Calculated properties

Sc3S4 [I4/mmm], (100)-plane biaxial strain: -0.8%
functional: HSE06 hybrid DFT
density of states within about 0.2 eV of the Fermi level: 0.214 states/eV per atom
energy relative to the unstrained cell: 1.815 meV/atom
mean in-plane stress, positive in tension: -1.916 GPa